Q: What does harmonic transition-state theory on r²SCAN+rVV10//rev-vdW-DF2 give for the dissociation of SiBr₂* into SiBr* and Br* on Si-terminated hexagonal MoSi₂(101̄1) (remark: the same calculation in rev-vdW-DF2 missed its lab check on barriers; the surface itself rearranges)?
A: The lg(k_rev/s⁻¹) at 300 °C, site-normalised, unit coverages is 4.5.

Q: What does rev-vdW-DF2 give for adsorbed MoCl₅ + adsorbed Si → adsorbed MoCl₄ + adsorbed SiCl on Si-terminated Mo₅Si₃(110) (remark: further bonds break past the saddle)?
A: The stretched Mo-Cl bond length in the TS geometry (bond breaking) is 4.17 angstrom, the TS Cl···Si distance (bond formation) is 2.17 angstrom, the magnitude of the imaginary vibrational wavenumber at the saddle point, slab kept rigid is 55 cm^-1, the Bader charge on the adsorbate in the transition state (net) is -1.22 e and the ΔZPE‡ (forward) is -0.01 eV.

Q: What does LAK + Boltzmann transport with a constant mean free path give for Zr₂NiP (space group P2₁/m) (at the r2SCAN equilibrium geometry, lattice constants ordered b < a < c) (remark: the same calculation in r2SCAN missed its lab check; so anisotropic that a polycrystal's value can lie far from the mean)?
A: The directionally averaged low-field Hall coefficient R0 at T = 295 K is 0.923 ×10⁻¹⁰ m³/C.

Task: estimate the harmonic transition-state theory on RPBE//rev-vdW-DF2 result for RuF₂_ads → RuF_ads + F_ads on aluminum-terminated RuAl(100) (remark: the barrier may be too low, as DFT didn't follow the whole path; an earlier saddle may be higher).
Answer: decadic logarithm of the forward rate coefficient in s⁻¹ at 200 °C 12.4, decadic logarithm of the forward rate coefficient in s⁻¹ at 300 °C 12.6, decadic logarithm of the forward rate coefficient in s⁻¹ at 400 °C 12.7 and lg(k_rev/s⁻¹) at 300 °C, site-normalised, unit coverages 5.6

Task: estimate the rev-vdW-DF2 on r²SCAN+rVV10 geometries result for the reaction Se-Se + HF → Se-F + H-Se of one molecule with one Se-Se bond in amorphous phase of GeSe₂ (at one 2.41 Å bond picked for a low transition state and for a low product, with the attacked Se bonded to 1 Ge and 1 Se, and the leaving Se to 1 Ge and 1 Se at an angle of 86° to the bond) (remark: barely checked against measurements; a learned potential made the glass; probably about 0.2 eV too low, to judge by coupled cluster on molecules).
Answer: TS energy (relative to the isolated molecule and bare glass) 0.81 eV and energy barrier relative to the most stable pre-reaction complex at the bond 1.32 eV

Q: What does HSE06 on r²SCAN geometries give for a Zn atom (bonded to 5 O at 2.00 to 2.31 Å) in a-In–Ga–Zn–O with cation ratio In:Ga:Zn = 1:3:2 (defect-free, melt-quenched sample 1) (remark: such values missed their lab check; a learned potential made the glass; the sign means little, as η is near 1)?
A: The ⁶⁷Zn C_Q is -19.6 MHz.

Q: What does DD-r²SCAN give for a hydrogen–germanium defect pair (Hᵢ–Ge_{Si}) in elemental silicon (Si) (total spin moment of 0 μB in the +1 charge state and 1 μB in the 0 charge state) (remark: one charge is never the lowest (negative U); such values missed their lab check)?
A: The reorganisation energy λ for q = +1, starting at the q = 0 equilibrium geometry is 0.04 eV, the Huang–Rhys factor on the q = +1 potential energy surface, starting from the q = 0 structure is 1.4, the ħΩ (charge +1, +1/0 configuration coordinate) is 31 meV, the reorganisation energy λ for q = 0, starting at the q = +1 equilibrium geometry is 0.04 eV, the Huang–Rhys factor on the q = 0 potential energy surface, starting from the q = +1 structure is 1.3 and the ħΩ (charge 0, +1/0 configuration coordinate) is 30 meV.

Q: What does RPBE//rev-vdW-DF2 give for the surface reaction CH₃CH_ads → CH₃_ads + CH_ads over Ru(101̄5)?
A: The barrier height from the adsorbed reactant to the transition state is 0.98 eV.

Task: estimate the r²SCAN+rVV10 result for a 5-atom Ni cluster on monolayer WS2 (lowest form found, unreacted with the surface) (remark: this method missed its lab check).
Answer: average adatom–adatom binding energy per atom of the cluster, isolated-adatom reference (positive = attractive) 0.15 eV, adatom detachment energy (one atom, final state an isolated adatom) 0.26 eV, energy per atom relative to the bulk metal 1.70 eV, average energy per atom needed to remove all atoms of the cluster from the surface to vacuum as free atoms 3.14 eV and dissociation energy into adsorbed 3-atom and 2-atom clusters 0.35 eV

Task: estimate the HSE result for oxygen-site tellurium in baddeleyite (zirconium(IV) oxide) (O site in a shell of 4 Zr, mean radius 2.21 Å, charge states +5 and +4 with net moments of 1 μB and 0 μB respectively, the +4 state being metastable) (remark: it has rearranged away from the named sites; one charge is never the lowest (negative U); an unsure charge correction; the host also self-traps holes; such barriers missed their lab check, and real ones can be far lower).
Answer: classical thermal barrier for hole capture from the 1D configuration-coordinate model, starting charge state +4 0.07 eV and Marcus hole-capture barrier, q = +4 0.05 eV

Task: estimate the PBE0-D3(BJ)//ωB97X-D3(BJ) result for the post-reaction complex of the ligand exchange TiBr₄ + AlH(CH₃)₂ → TiHBr₃ + Al(CH₃)₂Br in the gas phase (singlet state) (remark: not checked against measurements).
Answer: H(298 K) − ΣH(free reactants, 298 K) -80.8 kJ/mol

Task: estimate the ωB97M-V//ωB97X-D3(BJ) result for the gas-phase reaction FeCl(CO)₃⁻ → Fe(CO)₃⁻ + Cl (remark: not checked against measurements; a ground state's spin is unsure).
Answer: energy of dissociation at 0 K 4.79 eV

Task: estimate the rev-vdW-DF2 result for the reaction CH2OH* → CHOH* + H* on N/Ti-terminated TiN(100) (remark: not checked against measurements).
Answer: reaction energy with each species adsorbed separately 1.13 eV

Q: What does GGA-PBEsol give for the band of the O-H stretch of weakly hydrogen-bonded OH bonded to Si (4 modes per cell) on α-cristobalite SiO₂(101) surface with 4.9 single silanol groups per nm² (1.6 nm² per periodic cell) (remark: not checked against measurements; rough, from few k-points)?
A: The infrared band strength per cell, summed over the two in-plane axes is 2100 km/mol.

Q: What does r²SCAN+rVV10 give for the rutile polymorph of TiO₂ (I4̄ phase, (001) film at 50% of the coherency strain on MoO₂, ideal rutile frame with a ≤ b) (remark: not checked against measurements)?
A: The lattice constant a is 4.716 angstrom, the lattice constant b is 4.716 angstrom, the unit cell parameter c is 2.910 angstrom and the volume per formula unit is 32.36 Å^3.

Task: estimate the GGA-PBEsol result for polar orthorhombic (space group No. 29) Hf₀.₅Zr₀.₅O₂ co-substituted with Al (12.5% of cation sites) and Ce (6.25% of cation sites) plus compensating O-site vacancies (3.12% of O sites) (stress-free, one Hf₁₃Zr₁₃Al₄Ce₂O₆₂ SQS, monodomain, 1 = long axis, 3 = polarization direction with fluorite as the nonpolar reference) (remark: not checked against measurements; uncertain, as one strain is very soft).
Answer: piezoelectric coefficient d33 -4.4 pm/V, piezoelectric coefficient d31 -1.2 pm/V, piezoelectric coefficient d32 -5.4 pm/V, piezoelectric coefficient d15 -1.1 pm/V and piezoelectric coefficient d24 12.2 pm/V

Q: What does ωB97X-D3(BJ) give for gaseous RhH2Cl⁺ (doublet, rearranged, cation of: chlorodihydridorhodium) (remark: a ground state's spin is unsure)?
A: The harmonic normal-mode frequency no. 1 of 6 counted from the lowest is 468 cm^-1, the harmonic normal-mode frequency no. 2 of 6 counted from the lowest is 528 cm^-1, the harmonic normal-mode frequency no. 3 of 6 counted from the lowest is 532 cm^-1, the harmonic normal-mode frequency no. 4 of 6 counted from the lowest is 1000 cm^-1, the harmonic normal-mode frequency no. 5 of 6 counted from the lowest is 1882 cm^-1 and the harmonic normal-mode frequency no. 6 of 6 counted from the lowest is 2756 cm^-1.

Task: estimate the r²SCAN result for an In atom (with a share of the trapped electrons; neighbours O at 2.09, 2.11, 2.18 and 2.39 Å; nearest metal In at 2.68 Å; 4.05 Å from the defect) at interstitial H (charge -1; as a hydroxyl; nearest metals Ga at 2.5 Å, Zn at 2.7 Å, In at 3.0 Å, In at 3.2 Å and Zn at 3.6 Å) in amorphous InGaZnO4 (remark: not checked against measurements; a learned potential made the glass; metals trap two of the electrons, and in HSE06 such forms are almost never as stable as charge +1; includes a lasting rearrangement of the glass; without the cell's charged background, about 0.2 eV higher per unit of positive charge; with the core hole its sign may differ).
Answer: In 1s XPS binding energy shift (initial-state approximation) referenced to the mean of all In sites in the defect-free film 0.06 eV and In 1s binding energy shift without final-state effects, relative to the same atom in the absence of the defect 0.26 eV

Task: estimate the GGA-PBEsol result for the Σ51 (1 1 10)[1-10] symmetric tilt grain boundary in bcc Ta (remark: the same calculation in r2SCAN missed its lab check).
Answer: grain boundary energy per unit area 1.131 J m-2

Q: What does r²SCAN-D4/SMD//B3LYP-D4 give for the aqueous oxidation of the Si-Si bond of Si(OH)3-SiH3 (a cluster model of silicon) by HO2⁻ (no further explicit waters, etchant at 1 mol/L, multistep oxidation) (remark: this method missed its lab check; with so few waters the separated reactants lie too high, so the etchant seems too reactive)?
A: The ΔG‡ at 25 °C (maximum rise in G from the reactants or any prior minimum) is 34.7 kJ/mol and the log10 of the reaction rate per bond in 1/s from the Eyring equation at 25 °C with 1 M etchant is 6.7.

Task: estimate the r²SCAN+rVV10 result for the reaction Nb-O + H2O → Nb-OH + H-O of one molecule with one Nb-O bond in amorphous phase of Nb₂O₅ (single typical site: bond length 1.91 Å, Nb under attack with 5 O neighbors, departing O with 2 Nb neighbors and a bond angle of 151°) (remark: a learned potential made the glass).
Answer: calculated Γ-point band gap of the cell before the molecule is introduced 3.30 eV and calculated Γ–Γ gap of the periodic cell at the reactant-complex geometry 3.27 eV

Q: What does RPBE + defect scattering theory give for off-center substitutional Cl at the Zr site in zirconium trialuminide (Al₃Zr) (space group I4/mmm) (D0_23 structure) (remark: not checked against measurements)?
A: The average residual resistivity per at.% over crystal directions, dilute limit is 55.5 μΩ cm per at.%.

Task: estimate the RPBE result for Rh on Si's site paired with one Si vacancy in RhSi (space group P213) (remark: the same calculation in r2SCAN missed its lab check on diffusion in compounds).
Answer: E_f,eff (300 °C, stoichiometric composition) 2.74 eV

Q: What does r²SCAN + SOC give for NbRhP (space group Pnma) (r2SCAN structure, axes b < a < c)?
A: The ballistic conductance per unit area across the (111) plane is 0.471 ×10¹⁵ S/m².

Q: What does HSE06 on r²SCAN geometries give for a Ga atom (bonded to 6 O; 2.48 Å from the defect) at interstitial H (charge -1; as a hydroxyl; nearest metals In at 2.4 Å, Ga at 2.5 Å, In at 2.5 Å, In at 2.7 Å and Ga at 3.0 Å) in amorphous In-Ga-O with In:Ga = 1:1 (remark: such values missed their lab check; a learned potential made the glass; metals trap two of the electrons, and in HSE06 such forms are almost never as stable as charge +1; includes a lasting rearrangement of the glass)?
A: The ⁷¹Ga quadrupolar coupling constant C_Q is 6.6 MHz.

Task: estimate the r²SCAN result for an O atom (bonded to 1 In and 3 Ga; to 1 In and 2 Ga without the defect; 3.59 Å from the defect) at an O vacancy holding one H (charge -1; as H on metal; the missing O was bonded to 2 In and 2 Ga; nearest metals Ga at 1.9 Å, Ga at 2.4 Å, In at 2.5 Å, In at 2.6 Å and In at 2.7 Å) in amorphous In-Ga oxide (In:Ga = 1:2) (remark: such values missed their lab check; a learned potential made the glass; metals trap two of the electrons, and in HSE06 such forms are almost never as stable as charge +1).
Answer: nuclear quadrupole coupling constant C_Q of ¹⁷O -2.26 MHz and quadrupolar asymmetry parameter ηQ 0.35

Q: What does LAK give for F at O's lattice site in an m-ZrO₂(010) stack between TiN(001) electrodes (in monoclinic ZrO₂, 9.8 Å from the outermost electrode layer at interface 1, site with 3 Zr nearest neighbours, areal density 9.2×10¹³ cm⁻²) (remark: one site in one model; the oxide holds a little charge at the Fermi level)?
A: The stable charge state for EF at the electrode Fermi level is 1 e.

Q: What does ωB97X-D3(BJ) give for the SiH(CH₃)₃ + AlCl₃ → SiHCl(CH₃)₂ + Al(CH₃)Cl₂ TS (ligand exchange, gas phase) (singlet PES)?
A: The breaking Si–C bond length is 2.48 angstrom, the MBO(Si–C) for the breaking bond is 0.40, the breaking Al–Cl bond length is 2.20 angstrom, the MBO(Al–Cl) for the breaking bond is 0.78, the length of the developing silicon–chlorine bond is 2.50 angstrom and the Mayer's bond order for the nascent silicon-chlorine bond is 0.46.

Q: What does PBE0-D3(BJ)/SMD//B3LYP-D4 give for Si-N bond breaking by H2O (aqueous, Si3N4 cluster model Si(OH)₃-NHSiH₃) (in neat water with 3 additional explicit waters, associative route) (remark: this method missed its lab check; in ωB97M-V/SMD it lies below a neighboring minimum, so is no barrier from that side)?
A: The ΔG_TS2 relative to the free reactants (Si-N breaking, T = 25 °C) is 26.2 kJ/mol.

Q: What does RPBE//r²SCAN+rVV10 give for the removal of one surface atom as H2O(g) on hydroxylated monoclinic HfO2(001), with 7.6 bridging OH per nm², after adsorbing 3.8 HF per nm² (1.05 nm² cell) (remark: not checked against measurements; an upper bound)?
A: The removal energy at the easiest site found, with any ligands taken from the surface is 0.59 eV.

Task: estimate the ωB97M-V//ωB97X-D3(BJ) result for the gas-phase fragmentation reaction [BCl(NH₂)]⁺ → [NH₂]⁺ + BCl (remark: not checked against measurements).
Answer: energy of dissociation at 0 K 8.41 eV

Task: estimate the HSE06-D3(BJ)//r²SCAN+rVV10 result for the reaction Ga* + Cl* + CH4(g) → Ga(CH3)* + HCl(g) at a top Ga atom (originally bonded to 3 N and 2 Cl) on GaN(0001), with three Cl for every four top Ga atoms (1.05 nm² slab cell) (remark: not checked against measurements; the polar slab has an unscreened field).
Answer: ΔE_rxn for the ligand-uptake step 1.32 eV